Computed values

* HfO₂ in space group Pca2₁ (No. 29), (111) film at -1% biaxial strain: DFT (PBEsol) (remark: not checked against measurements) computed band gap 4.39 eV
* theta-Al₂O₃, Vac_Al-Vac_O complex, charge +1, spin 1, on the Al site with 4 O at a mean 1.77 Å and the O site with 3 Al at a mean 1.83 Å, about C1 symmetry, nucleus: Al with 6 O at 1.85 to 1.99 Å, 1.89 Å from the atom with the most spin, mean of 2 alike: r2SCAN on HSE06 geometries (remark: the isotropic part lacks core polarization) isotropic ²⁷Al hyperfine coupling a -12.3 MHz, axial ²⁷Al hyperfine coupling b (A∥ = a + 2b) 0.52 MHz
* amorphous hydrogenated silicon carbonitride (a-SiCN:H) containing 39 at.% hydrogen (Si₃₆N₂₂C₂₈H₅₄ model), reaction Si-H + HF → Si-F + H2 of one molecule with one Si-H bond, at one 1.47 Å bond picked as typical, with the attacked Si bonded to 1 H and 3 N, and the leaving H to 1 Si: r2SCAN+rVV10 (remark: not checked against measurements; the glass is a bond-switching model) energy of the molecule beside the bond before it reacts (relative to the free gas and the empty glass) -0.49 eV
* pair of neutral Ne and Si atoms in vacuum, lowest electronic state found, spin-unrestricted: scalar-relativistic r2SCAN net number of unpaired spins (0.35 Å apart) 0.00, net number of unpaired spins (0.4 Å apart) 0.00, net number of unpaired spins (0.45 Å apart) 0.00, net number of unpaired spins (0.5 Å apart) 0.00, net number of unpaired spins (0.6 Å apart) 2, net number of unpaired spins (0.7 Å apart) 2